## Se vacancy near the interface of amorphous HfO2 on monolayer WSe2, 1.6 Å into the monolayer WSe2 from interface 2, at a site bonded to 3 W
HISS results
remark: one site in one model; the same calculation in HSE06 missed its lab check
U_eff = E(q+1) + E(q−1) − 2E(q) at q = -1: 0.66 eV

## [In(C6H4N3)(H2O)5]²⁺ complex in water, octahedral, singlet, ligand bound by 1 ring N; ligand, in any protonation state: benzotriazole
ωB97M-V/SMD//B3LYP-D4 with 12 explicit outer waters results
summed IAO partial charge of the outer waters: 0.57 e

## CH3CHCH2 on Si-terminated NbSi2(10-12)
rev-vdW-DF2 results
remark: this method missed its lab check
adsorption energy E_ads (negative = bound): -1.08 eV
formation energy w.r.t. CH4(g) + H2(g): 1.75 eV

## surface of amorphous Al2O3, initially clean, on which O atoms at an areal density of 2.7 nm⁻² have each been replaced with 2 F, 1.11 nm² cell
rev-vdW-DF2//r2SCAN+rVV10 results
remark: a rebuilt layer, which a real surface needn't reach; one patch of a glass that a learned potential made; the slab may be too thin
vacuum potential energy step change from the unmodified surface, relative to the deep-slab potential: 1.21 eV

## Pb2ZrTiO6 (R3m), Cl on O's site, on the 9b site with 1 Ti + 1 Zr neighbours at a mean 2.05 Å
r²SCAN results
chlorine Bader net charge at a total defect charge of +1: -0.72 e

## TiC (Fm-3m, cubic), randomly distributed O_C substitutional defects, 5.8 per 100 lattice sites, or 12% of the C sites
PBEsol results
shortest O–O distance: 2.86 Å
closest O···C contact: 2.94 Å
closest O···Ti contact: 2.03 Å
shortest C–C distance: 2.97 Å
closest C···Ti contact: 1.96 Å
shortest Ti–Ti distance: 2.91 Å

## a-InGaZnO4 (cooling rate 270 K/ps), O atom (bonded to 2 In, 1 Ga and 1 Zn; 3.76 Å from the defect) at an O vacancy holding two H (charge +2; as one H on metal and a hydroxyl; the missing O was bonded to 2 Ga and 1 Zn; nearest metals Ga at 1.8 Å, Zn at 1.9 Å, Ga at 2.4 Å, In at 2.8 Å and Zn at 3.6 Å)
LAK on r2SCAN geometries results
remark: such values missed their lab check; a learned potential made the glass; includes a lasting rearrangement of the glass
nuclear quadrupole coupling constant C_Q of ¹⁷O: -3.03 MHz

## single Au adatom at an A step (with a square microfacet) of Ni(111)
transition-state theory on r2SCAN+rVV10 with RPBE's prefactor results
remark: this method missed its lab check on barriers
jump rate per path parallel to the step at its foot, 25 °C: 3.6e+06 s⁻¹
jump rate per path parallel to the step at its foot, 100 °C: 5e+07 s⁻¹
jump rate per path parallel to the step at its foot, 250 °C: 1e+09 s⁻¹
jump rate per path parallel to the step at its foot, 400 °C: 5.4e+09 s⁻¹

## aqueous Sc-N scission with HF2⁻ as the etching species (Sc(OH)2(H2O)-NHSc(OH)2(H2O) cluster for ScN), 3 further explicit waters, etchant at 1 mol/L, a path on which the metal first binds the new group
r2SCAN-D4/SMD//B3LYP-D4 results
remark: this method missed its lab check; the metal has fewer neighbors than in many solids, so may react far more easily than its film; the metal may hold too few waters; ωB97M-V's barriers on metals are below measured ones; forms with a further bridge, which can be much lower, were left out
activation free energy at 25 °C (largest rise from the reactants or any earlier minimum): 42.8 kJ mol⁻¹
log10 of the Eyring rate constant per bond (s⁻¹) at 25 °C and 1 M etchant: 5.3

## polar orthorhombic (Pca21) Hf0.75Zr0.25O2 with La on 6.25% of the cation sites and compensating vacancies on 1.56% of the O sites, stress-free, one quasi-random Hf23Zr7La2O63 cell
PBEsol results
remark: not checked against measurements
tr(ε_∞)/3: 5.19

## gaseous MoCl4(NCMe)⁺, cation of: (acetonitrile)tetrachloromolybdenum
ωB97M-V//ωB97X-D3(BJ) results
ground-state spin multiplicity (2S + 1): 2

## Si(110), with one H on each top Si atom, after adsorbing 1.6 HCl per nm², 1.25 nm² cell
r2SCAN+rVV10 results
remark: a rebuilt layer, which a real surface needn't reach; this method missed its lab check on level shifts
highest occupied energy level in the top half of the slab with respect to vacuum: -5.18 eV
E_LUMO − E_vac for the upper half of the slab: -3.90 eV

## isolated Al adatom on Al(111) with in-surface Si at a concentration of 1/4 ML
r2SCAN+rVV10 results
remark: not checked against measurements; the added element's arrangement is assumed
ΔE_hop, easy direction: 0.302 eV
exchange diffusion barrier with a surface atom: 0.577 eV

## orthorhombic perovskite SrNbO3, r2SCAN structure, axes a < c < b
r2SCAN + spin-orbit coupling results
a-axis ρ₀λ figure of merit in the constant-mean-free-path approximation: 14.8 ×10⁻¹⁶ Ω m²
ρλ along the b axis at constant λ: 15.0 ×10⁻¹⁶ Ω m²
resistivity–mean free path product for transport along c, constant-λ approximation: 15.0 ×10⁻¹⁶ Ω m²
resistivity-mean free path product ρλ in the constant-λ approximation (from the orientationally averaged conductivity): 14.9 ×10⁻¹⁶ Ω m²

## HfZrO4 (Pc, monoclinic), Hf-site Ti (Ti_Hf), polar orthorhombic phase, Hf and Zr in alternate (001) planes, charge -2, spin 1, about C1 symmetry, nucleus: O with 2 Zr at 2.03 to 2.17 Å and 1 Hf at 2.10 Å, 3.59 Å from the atom with the most spin
HSE06 results
¹⁷O principal hyperfine coupling constant (smallest in magnitude): -1.70 MHz
principal component of A(¹⁷O) with the second-largest magnitude: -1.82 MHz
¹⁷O principal hyperfine coupling constant (largest in magnitude): -3.66 MHz
core contribution to the ¹⁷O Fermi contact term: 0.34 MHz

## Ni2Al3 (P-3m1, trigonal), off-center F on the Al site, the 2d Al site
PBEsol results
remark: not checked against measurements
defect formation energy relative to the lowest-energy F site at the Ni-rich limit where a native defect becomes spontaneous: 1.92 eV
defect formation energy relative to the lowest-energy F site at the Al-rich limit where a native defect becomes spontaneous: 3.45 eV
formation energy relative to the most stable F site, at the midpoint of the chemical potential range: 2.69 eV

## Al8Mo3 (C2/m)
PBEsol results
remark: not checked against measurements; it has a gap in HSE06, so may be no metal
product of resistivity and mean free path along the a axis, (ρλ)_xx, constant-λ model: 302 ×10⁻¹⁶ Ω m²
ρ·λ figure of merit along b (yy, constant mean free path): 501 ×10⁻¹⁶ Ω m²
product of resistivity and mean free path (ρλ)_zz at constant λ: 373 ×10⁻¹⁶ Ω m²
(ρλ)_xz, constant mean free path: -28.1 ×10⁻¹⁶ Ω m²
ρλ averaged over directions at constant λ: 373 ×10⁻¹⁶ Ω m²

## the aqueous cleavage of the Si-N bond of SiF3-NHSiH3 (a cluster model of silicon nitride) by F⁻ with NH4⁺, 3 further explicit waters, etchant at 1 mol/L, its parts already together, associative path
r2SCAN-D4/SMD//B3LYP-D4 results
remark: this method missed its lab check; in ωB97M-V/SMD it lies below a neighboring minimum, so is no barrier from that side
ΔG‡(TS2) with respect to the separated reactants for Si–O bond formation at 25 °C: 4.3 kJ mol⁻¹
relative Gibbs energy of TS4 (2 H transfers, 25 °C, separated reactants taken as zero): -42.6 kJ mol⁻¹

## Ga2S3 (monolayer, structure type α-In2Se3), in a form that is polar, but stacked as AbBaC, on its own relaxed lattice
LDA results
remark: not checked against measurements
E − E_polar: 8.36 meV per 5-atom cell

## CoSi2 (Fm-3m, cubic), freestanding 0.75-nm-thick (110)-oriented thin film, 4 atomic layers, with 5 H atoms/nm² adsorbed in an ordered layer on the top face
r²SCAN results
remark: not checked against measurements
adsorption energy per H atom relative to ½ H2 (negative = bound, no ZPE): -0.38 eV

## elementary step NH2(ads) + O(ads) → NH(ads) + OH(ads) on tetragonal MoSi2(112) with Si termination
RPBE//rev-vdW-DF2 results
remark: a much lower path may exist
activation energy E_a (reference: reactants adsorbed separately): 1.12 eV

## F_O at the 180° domain wall on (010) in polar orthorhombic Hf0.5Zr0.5O2 (space group Pca2_1), with the tetragonal pattern reversed and the polar layers in register, which is locally Pbca, cations ordered in planes that alternate along c, charge +1, defect at (0.25, 0.25, 0.25) of the non-polar parent's cell, 4-fold O site, one defect per 53 Å² of wall, wall moving with oxygen crossing the cation plane
r2SCAN+rVV10 results
remark: not checked against measurements
domain-wall motion barrier without the defect, for the same wall area: 0.743 eV

## VN (P-6m2, hexagonal), Al diffusing by the vacancy mechanism, on V's site, paired with a vacancy of V
PBEsol on r2SCAN geometries results
remark: the same calculation in r2SCAN missed its lab check; a structure wasn't relaxed in its final electronic state
Q at fixed vacancy concentration: 2.22 eV

## the reaction SiCl2SiCl3* → SiCl3* + SiCl2* on Si-terminated C54-TiSi2(111)
rev-vdW-DF2 results
remark: this method missed its lab check
E_TS − E_IS, with the adsorbed reactant as initial state: 0.52 eV